Crystal; Space group; Theory; Result
Cu2AgAu2; P4/mbm; r²SCAN; "average Bader volume per Cu atom 11.2 Å³; average Bader volume per Ag atom 17.1 Å³; average Bader volume per Au atom 19.2 Å³"
Fr₂KMnF₆; I4/mmm; r2SCAN+U; saturation magnetization 0.24 T
SrSc₄Zn₅; P4/mmm; r²SCAN; "spectral reflectance R(λ) at 450 nm 49 %; spectral reflectance R(λ) at 550 nm 49 %; spectral reflectance R(λ) at 633 nm 51 %; spectral reflectance R(λ) at 650 nm 51 %"
Co₂Ir₃; R3̄m; r²SCAN; "EFG Vzz (Co) -1.25 ×10²¹ V/m²; η of the EFG at Co 0.00; Co NQCC (absolute value) 12.7 MHz; highest pure quadrupole resonance frequency of cobalt 2.73 MHz"
Al2GeO4(OH)2; C2/c; GW (G0W0@r2SCAN); computed Eg 7.82 eV
Tl₂MnSnCl₆; R3̄; r2SCAN+U+rVV10 shifted to the HSE06 gap; "threshold energy for direct absorption of 1 per micrometer 3.74 eV; computed absorption onset relative to the band gap 0.41 eV; threshold energy for direct absorption of 10 per micrometer 4.05 eV; 589 nm absorption coefficient due to k-conserving transitions 0.00 per μm; photovoltaic efficiency limit of a 0.5 μm film from direct optical transitions 0.7 %"
MgCdSe2; I-42d; r2SCAN+rVV10; "average Bader volume per Mg atom 6.8 Å³; average Bader volume per Cd atom 22.0 Å³; average Bader volume per Se atom 39.9 Å³"
Li2AlCrO4; P2/m; r2SCAN+U; "bulk-to-shear modulus ratio 1.45; longitudinal acoustic velocity 8.54 km s⁻¹; transverse wave speed cT 5.12 km s⁻¹; mean sound velocity vm 5.66 km s⁻¹; Debye temperature (ΘD) 830 K; κ_min 2.5 W/(m K)"
Sr₃CaMg₂; P4/mmm; r²SCAN; "unscreened plasma energy of the conduction electrons 3.66 eV; lowest bare plasma energy over all polarisations 3.34 eV; energy of the lowest plasmon mode 8.16 eV; −Re(ε)/Im(ε) at a wavelength of 633 nm 0.89; total solar absorptance of an opaque surface 32 %; fraction of daylight transmitted by a 10-nm-thick film 51 %"
K₆Hg₂O; Fm3̄m; r²SCAN; "Hg-5d N(EF) per eV per Hg atom 0.002; O-2p N(EF) per eV per O atom 0.18"
Hf(HPO₃)₂; P3̄; r2SCAN+rVV10; E_form -2.36 eV/atom
Ba(BrO3)2; C2/c; r²SCAN; "shortest Br–O bond length 1.65 Å; shortest Ba–O bond length 2.79 Å"
YRh₂Si₂; P4/nmm; r²SCAN; E_form -1.13 eV/atom
NiV(PO4)2; P21/m; r2SCAN+U; "modulus of elasticity in shear 57.6 GPa; modulus of elasticity 137 GPa; Poisson's ratio ν 0.19; D_calc 3.73 g/cm³; bulk modulus 70.2 GPa; universal anisotropy index A^U 0.30"
YRh5Si2; Immm; r²SCAN; "Bader partial charge averaged over Y sites 1.84 e; Bader partial charge averaged over Rh sites -0.79 e; Bader partial charge averaged over Si sites 1.06 e"
Ba₄Hf₃TiO₁₂; Amm2; r²SCAN; "elastic modulus c11 323 GPa; elastic modulus c12 89.7 GPa; elastic modulus c13 90.2 GPa; elastic modulus c22 289 GPa; elastic modulus c23 86.3 GPa; elastic modulus c33 278 GPa"
CuTiF6; P-1; r2SCAN+U; maximum sphere-projected spin moment 0.83 μ_B
Pt₃GeBi₂; Cmcm; r²SCAN; "interband imaginary permittivity ε″ at 3 eV 11; interband imaginary permittivity ε″ at 5 eV 9.0"
La5Ni2Bi; I4/mcm; r²SCAN; "number of electrons in occupied 5d states per La atom 2.3; La 5d-band center vs. EF (occupied states) -1.67 eV; number of electrons in occupied 4f states per La atom 0.2; La 4f-band center vs. EF (occupied states) -1.35 eV; number of electrons in occupied 3d states per Ni atom 8.8; Ni 3d-band center vs. EF (occupied states) -1.93 eV"
Sc₃AsO₇; C222₁; r²SCAN; "average Bader volume per Sc atom 8.5 Å³; average Bader volume per As atom 5.7 Å³; average Bader volume per O atom 12.3 Å³"
Tl₄WO₅; I4/m; r²SCAN; "average Bader volume per Tl atom 26.8 Å³; average Bader volume per W atom 8.6 Å³; average Bader volume per O atom 13.2 Å³"
CaInMoF₆; P3̄1c; r2SCAN+U; "Curie transition temperature 0.68 K; MFA critical temperature Tc 0.82 K; θCW 0.82 K; energy span of the magnon dispersion 0.20 meV; magnon stiffness 1.1 meV Å²; micromagnetic exchange constant 0.01 pJ/m"
SrMgGe; P4/nmm; r²SCAN; cell volume per atom 26.2 Å^3/atom
CrRh₇; Fm3̄m; r²SCAN; net magnetic moment μ 0.21 μB per atom